Calculated properties

When the reaction Si3H8(g) → SiH(SiH3)2* + H* (dissociative adsorption; SiH(SiH3)2 goes to the Ge atom and H to the Si atom) at neighbouring atoms of two dimers in one row (bare Si and bare Ge) on clean Si(001)-2×1 (2.36 nm² cell) is calculated with rev-vdW-DF2//r2SCAN+rVV10 (remark: r2SCAN+rVV10 missed its lab check on barriers; a state with two lone dangling bonds may have a lower, spin-polarized form), the activation energy with respect to the adsorbed reactant is 0.49 eV, the transition state energy with respect to the isolated reactants is -0.27 eV, the activation energy for the back reaction is 1.45 eV and the Ea,overall (largest energy increase from any state to a later one) is 0.49 eV.
When the reaction O-Hf(NEtMe)3* + H2O + H2O → O-Hf(NEtMe)2(OH)* + HNEtMe + H2O (co-reactant's ligand exchange; following O-H* + Hf(NEtMe)4 → O-Hf(NEtMe)3* + HNEtMe; the grafted Hf is bonded to one O and one OH of the surface) on alpha-cristobalite SiO2 (101) surface, single silanol coverage 4.9 /nm² (1.63 nm² cell) is calculated with RPBE//r2SCAN+rVV10 (remark: r2SCAN+rVV10 missed its lab check on barriers), the activation energy with respect to the adsorbed reactant is 0.62 eV, the transition state energy with respect to the isolated reactants is 0.11 eV, the reverse activation energy from the adsorbed products is 0.67 eV and the overall kinetic barrier for reaction and desorption (largest cumulative climb between any state and a later one) is 0.62 eV.